First-principles data

Formula, Method, Remark, Result
In0.9375Ga0.0625P0.5625Sb0.4375/In0.5Ga0.5P0.3125Sb0.6875 interface on a (001) GaSb substrate, HSE06 + SOC, -, conduction band offset ΔEc (positive if lower in In0.9375Ga0.0625P0.5625Sb0.4375) 0.113 eV; valence band offset ΔEv (positive if lower in In0.5Ga0.5P0.3125Sb0.6875) -0.231 eV; calculated band gap of In0.9375Ga0.0625P0.5625Sb0.4375 0.542 eV; calculated band gap of In0.5Ga0.5P0.3125Sb0.6875 0.424 eV
Fd-3m NdPt2(110) on I4/mmm Ca4As2O(001), r2SCAN+rVV10, -, closest atomic contact across the interface 2.47 Å; interface dipole Δ 0.71 eV
Fm-3m NbN(100) on F-43m GaAs(110), r2SCAN+rVV10, this method failed a lab check: work of separation, work of separation 1.17 J m⁻²
Zr3Cu4Si2 on AlGaN2(000-1), r2SCAN, -, interfacial energy 0.08 J m⁻²
AlP/AlGaP (Al fraction 0.3125) interface on a (001) GaP substrate, HSE06 + SOC, -, conduction band offset ΔEc (positive if lower in AlP) 0.427 eV; valence band offset ΔEv (positive if lower in Al0.3125Ga0.6875P) -0.414 eV; calculated band gap of AlP 2.204 eV; calculated band gap of Al0.3125Ga0.6875P 2.218 eV
"a-Al2O3/crystalline ReW interface, with 4.5 O/nm² at the interface", r2SCAN with HSE06 band edges, a learned potential made the glass; doubtful, EF − Ev at the interface 3.66 eV
Fm-3m MgS(100) on P-6m2 InSe(0001), r2SCAN+rVV10 with HSE06 band edges, -, valence band offset ΔEv (positive if lower in InSe) -0.35 eV; conduction band offset ΔEc (positive if lower in InSe) 2.38 eV
a-HfO2/W3N interface, r2SCAN with HSE06 band edges, a learned potential made the glass; doubtful, EF − Ev at the interface 3.953 eV
MgF2(110) with a CoGa(110) overlayer, r2SCAN+rVV10, -, closest atomic contact across the interface 2.21 Å; interface dipole Δ 0.24 eV
LaPd3 on diamond(110), r2SCAN with HSE06 band edges, this method failed its lab check, Ec − EF at the interface 3.98 eV; EF − Ev at the interface 1.32 eV
Ba2OTe(001) with a Pt(100) overlayer, r2SCAN+rVV10, -, closest atomic contact across the interface 2.65 Å; interface dipole Δ 3.64 eV
Pt3Sn(111) on LiGaO2(010) (β-NaFeO2 structure), r2SCAN+rVV10, this method failed a lab check: a work of adhesion's change between two substrates, work of separation 1.52 J m⁻²; work of adhesion (capped at twice the metal surface energy) 1.52 J m⁻²; contact angle 96 degrees
Cmc21 Al4CO4(010) on C2/m Al2O3(100), r2SCAN+rVV10 with HSE06 band edges, -, valence band offset ΔEv (positive if lower in Al2O3) -0.09 eV; conduction band offset ΔEc (positive if lower in Al2O3) -1.52 eV
crystalline Nb3Ir on amorphous Al2O3 with 4.5 O/nm² between them, r2SCAN with HSE06 band edges, a learned potential made the glass; doubtful, EF − Ev at the interface 4.109 eV
interface between a-Hf2Nb2O9 and Si3Ge, r2SCAN with hybrid band edges, a learned potential made the glass; this method failed its lab check, CBO (barrier for electrons) 0.735 eV; VBO (barrier for holes) 3.835 eV
Sb2Te2Se(0001) with a PdHg(110) overlayer, r2SCAN+rVV10, -, closest atomic contact across the interface 2.76 Å; interface dipole Δ 0.32 eV